DFT results

Crystal	Space group	Case	Theory	Remark	Result
ZrC	#225	B trapped at a vacancy of Zr	RPBE on rescaled r2SCAN geometries	not checked against measurements; the lone vacancy reconstructs, with host C displaced off the lattice sites	log10 of the vacancies per host atom needed to trap half of the B (100 °C) -48.5; log10 of the vacancies per host atom needed to trap half of the B (400 °C) -27.1; log10 of the vacancies per host atom needed to trap half of the B (800 °C) -17.1
layered hexagonal (held flat) Zn0.67Mg0.33O with Zr on 2.08% of the cation sites and compensating vacancies on 2.08% of the cation sites	-	stress-free, one quasi-random Zn30Mg16ZrO48 cell	r2SCAN	not checked against measurements	energy relative to the wurtzite phase 28.3 meV per formula unit
polar orthorhombic HfO<sub>2</sub> (space group 29) with cation-site Sc at 6.25% and compensating O vacancies on 1.56% of the O sublattice	-	(001) film, -1% biaxial strain, one Hf<sub>30</sub>Sc<sub>2</sub>O<sub>63</sub> SQS, lowest-barrier unconstrained switching path found, 32 f.u.	r2SCAN+rVV10	not checked against measurements; the path passes a structure below both polar states	switching barrier 31.8 meV per formula unit
4H-SiC	-	Be<sub>Si</sub>–Cl<sub>C</sub> complex, at the hexagonal C site and the quasi-cubic Si site, total magnetic moment 0 μB (charge +1) and 1 μB (charge 0), metastable state of charge +1	r2SCAN + one-dimensional multiphonon theory with HSE06 coupling	depends on the cell's size; the carrier changes its orbital on the way; from an extrapolated curve; near or past the s-wave limit, so it only shows fast capture; such values missed their lab check badly, and real capture can be far faster	direct multiphonon capture cross-section at 300 K (electron capture at charge +1) 2.3e-13 cm²